Simulation summary

With HSE, we obtain for Cs2MgZrO4 [I-4] a computed least direct gap of 5.23 eV.

Calculations on rhombohedral EuBO₃ [R-3c, no. 167] with HSE yield a computed least direct gap of 2.96 eV.

With HSE, we obtain for Mn2ZrO6 [Pbcn] a computed least direct gap of 3.34 eV.

Calculations on rhombohedral BeReON₂H [R3m, no. 160] with HSE yield a computed least direct gap of 2.87 eV.

Calculations on HoBiIn2O6 [Pmc21] with r²SCAN (remark: 4f levels left out) yield a computed least direct gap of 3.25 eV.

Calculations on strontium hexaaluminate (SrAl₁₂O₁₉) with HSE yield a computed least direct gap of 6.55 eV. Experimentally, it has a band gap of 7.6 eV (magnetoplumbite, approximate).

With HSE, we obtain for GeSi [P21] a computed least direct gap of 1.12 eV and a computed band gap with spin-orbit coupling of 0.94 eV. As measured, Si0.5Ge0.5 (alloy, amorphous) has an optical gap of 1.43 eV (film, hydrogenated a-Si,Ge:H, about 50 at.% Ge, magnetron sputtered, Tauc plot).

Calculations on orthorhombic Na₃NbSe₄ [Fdd2, no. 43] with HSE yield a computed least direct gap of 2.54 eV and a computed band gap with spin-orbit coupling of 2.51 eV.

Calculations on orthorhombic Sr₂Ca₃C₃P₂ [Pnma, no. 62] with r²SCAN yield a computed least direct gap of 1.92 eV.

With HSE, we obtain for monoclinic KCr₃Ir₂S₈ [C2/m, no. 12] a computed least direct gap of 1.79 eV.

Calculations on tetragonal Ga₄SnSb₂Te [I-42m, no. 121] with HSE yield a computed least direct gap of 0.79 eV.

Calculations on cubic ordered Ge₀.₁₂₅Si₀.₈₇₅ [P-43m, no. 215] with HSE yield a computed least direct gap of 0.95 eV and a computed band gap with spin-orbit coupling of 0.92 eV.